According to r2SCAN, Y2Si [I4/mcm] has a ρλ product along [001] of 14.51 10⁻¹⁶ Ω m².
According to r2SCAN, W2Rh3Zn [P4/mmm] has a ρλ product along [001] of 10.66 10⁻¹⁶ Ω m².
According to PBEsol, Ba2Zn3Si [P-6m2] (remark: doubtful) has a ρλ product along [001] of 40.01 10⁻¹⁶ Ω m².
At the r2SCAN level, TaRu3Si2 [P4/mmm] shows a ρλ product along [001] of 36.15 10⁻¹⁶ Ω m².
At the r2SCAN level, Mg5In [P-62m] shows a ρλ product along [001] of 9.973 10⁻¹⁶ Ω m².
According to r2SCAN, CaCuSiGe2 [I4mm] has a ρλ product along [001] of 61.25 10⁻¹⁶ Ω m².
At the r2SCAN level, LaScS2 [R3m] shows a ρλ product along [001] of 56.88 10⁻¹⁶ Ω m².
According to PBEsol, ScRu3B2 [P6/mmm] (cell parameters taken from LuRu3B2) has a ρλ product along [001] of 8.357 10⁻¹⁶ Ω m².
According to PBEsol, Sr2Al3Ge [P-6m2] has a ρλ product along [001] of 95.23 10⁻¹⁶ Ω m².
At the r2SCAN level, ScTiP [P4/nmm] shows a ρλ product along [001] of 27.34 10⁻¹⁶ Ω m².
According to r2SCAN, LaAg5 [P6/mmm] has a ρλ product along [001] of 8.563 10⁻¹⁶ Ω m².
At the r2SCAN level, NbTi2InB [P4/mmm] (cell parameters taken from HfTi2InB) shows a ρλ product along [001] of 10.86 10⁻¹⁶ Ω m².
At the PBEsol level, CaAgIn [I4/mmm] (on the lattice of CaMgIn) shows a ρλ product along [001] of 20.54 10⁻¹⁶ Ω m².
According to r2SCAN, ε-NiIn [P6/mmm] has a ρλ product along [001] of 6.088 10⁻¹⁶ Ω m².
At the PBEsol level, BaAl2Si2 [I4/mmm] shows a ρλ product along [001] of 19.67 10⁻¹⁶ Ω m².
At the r2SCAN level, CaHfSb [P4/nmm] shows a ρλ product along [001] of 489.9 10⁻¹⁶ Ω m².